[r²SCAN] Cd3Zn4S3Te4 [#160]: unit cell dimension a = 4.235 Å, c-axis length = 73.49 Å
[r²SCAN] NiPtO3 [R-3], S substituting for O, 1 in 24 (remark: not the ground state): net spin magnetic moment per cell = 16 μ_B, largest atomic spin magnetic moment = 1.643 μ_B
[HSE] MgCd2ZnTe4 [#25], neutral zinc vacancy, supercell of 32 atoms: computed largest spacing between adjacent energy levels near the Fermi level = 1.960 eV
[WC] (001) LiCaSb surface [#62], slab thickness = 4.1 Å: E_vac − E_CBM = 1.18 eV
[SevenNet-l3i5 (machine-learned potential)] Li2PbGeSe4 [#121]: volume = 24.8 Å^3/atom
[HSE] Ca3Pd4Al4 [#121], substitutional zinc impurity at the palladium site, on 1 of 12 sublattice sites: average DOS within approximately ±0.4 eV of the Fermi level = 0.385 states/eV per atom
[r2SCAN+rVV10] Ru2Rh3CoAl6 [#139], neutral rhodium vacancy (14-fold site), supercell of 24 atoms: average DOS within approximately ±0.4 eV of the Fermi level = 0.234 states/eV per atom
[GGA-PBEsol] Ra2YOsO6 [#225], substitutional nitrogen impurity at the oxygen site, on 1 of 18 sublattice sites (remark: not the ground state; doubtful: the moment doesn't fit the electron count, so bands are partly filled on this k-mesh): average DOS within approximately ±0.4 eV of the Fermi level = 0.297 states/eV per atom, spin polarisation in the vicinity of the Fermi level = 10.88 %, net spin magnetic moment per cell = 4.507 μ_B, largest atomic spin magnetic moment = 1.365 μ_B
[HSE12s] (010) double perovskite La2NiPtO6 surface, slab thickness = 8.5 Å: computed bandgap energy = 0.00 eV
[r²SCAN] Zr10Si7 [#162], neutral zirconium vacancy (site 1 of 3), supercell of 34 atoms: average DOS within approximately ±0.4 eV of the Fermi level = 0.558 states/eV per atom
[rMS-RPBEl] Cu3Au-type TiIr3, substitutional manganese impurity at the titanium site, on 1 of 8 sublattice sites: average DOS within approximately ±0.4 eV of the Fermi level = 0.734 states/eV per atom, spin polarisation in the vicinity of the Fermi level = 9.49 %, net spin magnetic moment per cell = 2 μ_B, largest atomic spin magnetic moment = 3.001 μ_B
[r²SCAN] LuLi3Ag2 [#12] (remark: doubtful: the cell and its end members may not have kept one structure): ΔE_mix vs. C2/m LuAg5 and C2/m LuLi5 = -96.58 meV per atom
[PBEsol+D3(BJ)] Mg6Zn2Se5STe2 [#42]: computed bandgap energy = 1.59 eV
[r²SCAN] Sc5P4Se [#87]: volume = 19.1 Å^3/atom
[GGA-PBEsol] LaHfP2 [#166], neutral hafnium on the lanthanum site, 28-atom cell, μi = μi(pure element): defect formation energy = 1.42 eV
[HSE] Cu2GeO3 [#9]: computed minimum vertical band gap = 1.766 eV
[DFT-LDA] MoSeTe [#44], substitutional sulfur impurity at the selenium site (site 2 of 2), on 1 of 8 sublattice sites: computed largest spacing between adjacent energy levels near the Fermi level = 0.686 eV, computed energy of the lowest unoccupied state relative to the highest occupied state = 0.686 eV
[GGA-PBEsol] HoOH [#216], substitutional nitrogen impurity at the oxygen site, x_N = 25% (remark: doubtful): net spin magnetic moment per cell = 16.24 μ_B, largest atomic spin magnetic moment = 3.871 μ_B
[HISS+SOC] (110) CdSiN2 surface [#122], slab thickness = 16.9 Å: computed minimum vertical band gap = 3.537 eV
[OFR2] (10-10) HfPdSi surface [#189], slab thickness = 18.9 Å: average DOS within approximately ±0.2 eV of the Fermi level = 0.347 states/eV per atom
[r²SCAN] Sr3RhN3 [P63/m], Ga substituting for Rh, 1 in 4: average DOS within approximately ±0.4 eV of the Fermi level = 0.529 states/eV per atom
[HSE] ordered Si3.5Ge2.5C [#5], neutral carbon on the germanium site (site 3 of 3), 56-atom cell, μi = μi(pure element): defect formation energy = 1.84 eV
[HSE] BaCuNiP4 [#119]: computed bandgap energy = 0.00 eV
[r²SCAN] ZrTi4NbN6 [#10], neutral nitrogen vacancy (site 2 of 4), supercell of 24 atoms: average DOS within approximately ±0.4 eV of the Fermi level = 0.442 states/eV per atom